| Crystal | Symmetry | Method | Colour CIELAB (L*) | Colour CIELAB (a*) | Colour CIELAB (b*) | Colour CIELAB (C*) |
|---|---|---|---|---|---|---|
| TiNiRhGa | I-4m2 | r²SCAN | 79 | -7 | 3 | 8 |
| Mo2P3 | C2/m, no. 12 | r²SCAN | 72 | 2 | 1 | 3 |